r2SCAN+rVV10 run on Y₂Te₃ in R3̄ finished: formation energy per atom = -1.66 eV/atom
r2SCAN+rVV10 run on Pu₃BrCl₇ in P3m1 finished: formation energy per atom = -2.31 eV/atom
r2SCAN+U run on Cs₂NpBr₄Cl₂ in C2/m finished: formation energy per atom = -2.04 eV/atom
r2SCAN run on CeCuSi in P63/mmc finished: formation energy per atom = -0.64 eV/atom
r2SCAN+rVV10 run on C6H12Br2N4NiO2 in P21/c finished: formation energy per atom = -0.38 eV/atom
r2SCAN+rVV10 run on Sr₆BiSb₂I₃ in C2/m finished: formation energy per atom = -1.54 eV/atom
r2SCAN+rVV10 run on C18H6Ca3O12 in R-3 finished: formation energy per atom = -1.03 eV/atom
r2SCAN run on α-BaAl₂Ge₂ finished: formation energy per atom = -0.49 eV/atom
r2SCAN run on Cr₂Pt₉Sb in P4/mmm finished: formation energy per atom = -0.28 eV/atom
r2SCAN run on V5WRu2 in I4/mmm finished: formation energy per atom = -0.30 eV/atom
r2SCAN run on Ba₂PtAu₆Zn in C2/m finished: formation energy per atom = -0.55 eV/atom
r2SCAN run on Ni2HfSi in P63/mmc finished: formation energy per atom = -0.76 eV/atom
r2SCAN run on SrPt₂InGe in P4/nmm finished: formation energy per atom = -0.86 eV/atom
r2SCAN run on HfCo₈Zn₃ in P3m1 finished: formation energy per atom = -0.03 eV/atom
r2SCAN run on CrPd4Pt3 in Immm finished: formation energy per atom = -0.17 eV/atom
r2SCAN+rVV10 run on Cs₂NaRhCl₆ in Fm3̄m finished: formation energy per atom = -1.80 eV/atom
r2SCAN run on NbV₅W₆ in Immm finished: formation energy per atom = -0.05 eV/atom
r2SCAN run on BaF in Fddd finished: formation energy per atom = -3.06 eV/atom
r2SCAN run on Fe₂B in Fddd finished: formation energy per atom = -0.24 eV/atom [measured: Fe2B (tetragonal, I4/mcm): formation enthalpy -71.2 kJ/mol]
r2SCAN run on ZrBeCd in Cmcm finished: formation energy per atom = -0.19 eV/atom
r2SCAN+rVV10 run on Cs₂KNbBr₆ in C2/m finished: formation energy per atom = -1.65 eV/atom
r2SCAN run on Sc₃Ru₃SiP₂ in P6̄2m finished: formation energy per atom = -1.26 eV/atom
r2SCAN run on Zr₆MnTe₂ in P6̄2m finished: formation energy per atom = -0.55 eV/atom
r2SCAN run on Cu₄Al in P2₁/m finished: formation energy per atom = -0.16 eV/atom
r2SCAN+rVV10 run on TlHgGaCl₄ in C2/m finished: formation energy per atom = -1.12 eV/atom
r2SCAN run on Li₂PbCl₄ in I4̄2d finished: formation energy per atom = -1.75 eV/atom
r2SCAN+rVV10 run on C24H40CoN2Si2 in P-1 finished: formation energy per atom = -0.08 eV/atom
r2SCAN run on Ba₄AgIn₃ in P4/mmm finished: formation energy per atom = -0.45 eV/atom
r2SCAN run on HfPd₂Pt in Cmcm finished: formation energy per atom = -0.97 eV/atom
r2SCAN run on Ni12ZnIn3 in P4/mmm finished: formation energy per atom = -0.05 eV/atom
r2SCAN+rVV10 run on RbSnBr₂Cl in I4/mcm finished: formation energy per atom = -1.40 eV/atom
r2SCAN run on Cs₂PbV₂O₇ in R3̄m finished: formation energy per atom = -2.33 eV/atom